Calculated properties

methylated amorphous SiO2 (a model of SiOCH), with 2.8 Si-CH3 and 1.4 OH per nm², (benzene)(1,3-cyclohexadiene)ruthenium adsorbed on a full inhibitor layer of acetic acid (bound by AcOH + OH* → C2H3O2* + H2O; 0.7 per nm²), 1.45 nm² cell, gas at 10 Pa by transition-state theory on rev-vdW-DF2//r²SCAN+rVV10 (remark: not checked against measurements; one patch of a glass that a learned potential made; the slab may have a lower form; with estimated vibrations) -> log10 of the equilibrium fractional coverage of the molecular (non-dissociated) precursor state at 250 °C, ignoring its reactions -9.6
β-Si3N4(0001) surface with OH and NH densities of 6.0 and 6.0 nm⁻², respectively, tetrakis(dimethylamido)molybdenum adsorbed, 1.50 nm² periodic slab, gas held at 10 Pa by transition-state theory on r²SCAN+rVV10 (remark: not checked against measurements; the slab has a lower form) -> log10 of the equilibrium fractional coverage of the molecular (non-dissociated) precursor state at 250 °C, ignoring its reactions -5.7
bare TiN(100), bis(cyclopentadienyl)dihydridomolybdenum adsorbed on a full inhibitor layer of acetylacetone (enol) (bound by Hacac → C5H7O2* + ½ H2; 3.4 per nm²), 1.78 nm² cell, gas at 10 Pa by transition-state theory on optB88-vdW//r²SCAN+rVV10 (remark: not checked against measurements; with estimated vibrations) -> log10 of the equilibrium fractional coverage of the molecular (non-dissociated) precursor state at 250 °C, ignoring its reactions -7.1
AlN(0001) with 3/4 ML NH2 and 1/4 ML NH3 on the top-layer Al atoms, RuO4 adsorbed, 1.00 nm² periodic slab, gas held at 10 Pa by transition-state theory on HSE06-D3(BJ)//r²SCAN+rVV10 (remark: not checked against measurements; the polar slab has an unscreened field) -> log10 of the equilibrium fractional coverage of the molecular (non-dissociated) precursor state at 250 °C, ignoring its reactions -7.8
bare (110) face of molybdenum, bis(ethylcyclopentadienyl)ruthenium adsorbed on a full inhibitor layer of ethanol (bound by EtOH → C2H5O* + ½ H2; 5.9 per nm²), less one molecule per cell,, 1.54 nm² periodic slab, gas held at 10 Pa by transition-state theory on optB88-vdW//r²SCAN+rVV10 (remark: not checked against measurements; the reference layer relaxed to a lower form; with estimated vibrations) -> log10 of the equilibrium fractional coverage of the molecular (non-dissociated) precursor state at 250 °C, ignoring its reactions -7.4
a-HfO2 slab with 6.7 surface OH per nm², H2 adsorbed on a full inhibitor layer of bis(dimethylamino)dimethylsilane (bound by SiMe2(NMe2)2 + H* → SiC4H12N* + C2H7N; 1.7 per nm²), 1.19 nm² periodic slab, gas held at 10 Pa by transition-state theory on r²SCAN+rVV10 (remark: this method missed its lab check on layers' densities and losses; one patch of a glass that a learned potential made) -> log10 of the equilibrium fractional coverage of the molecular (non-dissociated) precursor state at 250 °C, ignoring its reactions -7.1
H-terminated Si(100)-(2×1), one H per surface dimer atom, SiCl4 adsorbed, 1.18 nm² periodic slab, gas held at 10 Pa by transition-state theory on ωB97M-V//r²SCAN+rVV10 (remark: not checked against measurements) -> log10 of the equilibrium fractional coverage of the molecular (non-dissociated) precursor state at 250 °C, ignoring its reactions -8.6
a-TiO2 slab with 4.1 surface OH per nm², MoCl5 adsorbed on a full inhibitor layer of bis(dimethylamino)dimethylsilane (bound by SiMe2(NMe2)2 + H* → SiC4H12N* + C2H7N; 2.0 per nm²), less one molecule per cell,, 1.46 nm² periodic slab, gas held at 10 Pa by transition-state theory on optB88-vdW//r²SCAN+rVV10 (remark: not checked against measurements; one patch of a glass that a learned potential made; with estimated vibrations) -> log10 of the equilibrium fractional coverage of the molecular (non-dissociated) precursor state at 400 °C, ignoring its reactions -2.1
bare (110) face of tungsten, HfI4 adsorbed on a full inhibitor layer of butanethiol (bound by BuSH → C4H9* + S* + ½ H2; 2.7 per nm²), less one molecule per cell,, 1.48 nm² periodic slab, gas held at 10 Pa by transition-state theory on optB88-vdW//r²SCAN+rVV10 (remark: not checked against measurements; with estimated vibrations) -> log10 of the equilibrium fractional coverage of the molecular (non-dissociated) precursor state at 250 °C, ignoring its reactions 0.0
bare (111) face of copper, (cyclopentadienyl)tris(dimethylamido)hafnium adsorbed on a full inhibitor layer of 1-hexyne (bound by BuCCH → C6H9* + ½ H2; 6.1 per nm²), 1.48 nm² periodic slab, gas held at 10 Pa by transition-state theory on rev-vdW-DF2//r²SCAN+rVV10 (remark: not checked against measurements; with estimated vibrations) -> log10 of the equilibrium fractional coverage of the molecular (non-dissociated) precursor state at 250 °C, ignoring its reactions -12.0
amorphous Al2O3 with 7.2 OH per nm², acetone adsorbed, 1.11 nm² cell, gas at 10 Pa by transition-state theory on rev-vdW-DF2//r²SCAN+rVV10 (remark: not checked against measurements; includes a surface proton's move; one patch of a glass that a learned potential made; the slab has a lower form) -> log10 of the equilibrium fractional coverage of the molecular (non-dissociated) precursor state at 250 °C, ignoring its reactions -4.7
hydroxylated monoclinic ZrO2(-111) with 4.5 bridging OH nm⁻², MoO2Cl2 adsorbed on a full inhibitor layer of butylphosphonic acid (bound by BuPO3H2 + OH* → PC4H10O3* + H2O; 4.5 per nm²), less one molecule per cell,, 1.33 nm² periodic slab, gas held at 10 Pa by transition-state theory on optB88-vdW//r²SCAN+rVV10 (remark: not checked against measurements; the reference layer relaxed to a lower form; with estimated vibrations) -> log10 of the equilibrium fractional coverage of the molecular (non-dissociated) precursor state at 400 °C, ignoring its reactions -9.4
amorphous WO3 with 4.1 OH per nm² (a model of tungsten's native oxide), MoO2Cl2 adsorbed on a full inhibitor layer of ethanol (bound by EtOH + OH* → C2H5O* + H2O; 3.4 per nm²), less one molecule per cell,, 1.46 nm² cell, gas at 10 Pa by transition-state theory on ωB97M-V//r²SCAN+rVV10 (remark: not checked against measurements; one patch of a glass that a learned potential made; with estimated vibrations) -> log10 of the equilibrium fractional coverage of the molecular (non-dissociated) precursor state at 400 °C, ignoring its reactions -8.0
bare Ru(0001), RuO4 adsorbed on a full inhibitor layer of N,N-dimethylaniline (bound by PhNMe2 → C8H10N* + ½ H2; 1.9 per nm²), 1.57 nm² cell, gas at 10 Pa by transition-state theory on r²SCAN+rVV10 (remark: not checked against measurements; with estimated vibrations) -> log10 of the equilibrium fractional coverage of the molecular (non-dissociated) precursor state at 250 °C, ignoring its reactions 0.0
amorphous Si2N2O with 1.7 NH2, 3.4 OH and 3.4 NH per nm², PCl3 adsorbed, 1.18 nm² cell, gas at 10 Pa by transition-state theory on optB88-vdW//r²SCAN+rVV10 (remark: not checked against measurements; one patch of a glass that a learned potential made; the slab has a lower form) -> log10 of the equilibrium fractional coverage of the molecular (non-dissociated) precursor state at 250 °C, ignoring its reactions -6.5
bare (111) face of platinum, acetic acid adsorbed, 1.07 nm² periodic slab, gas held at 10 Pa by transition-state theory on rev-vdW-DF2//r²SCAN+rVV10 (remark: this method missed its lab check on desorption; its electronic state is in doubt) -> log10 of the equilibrium fractional coverage of the molecular (non-dissociated) precursor state at 250 °C, ignoring its reactions -6.4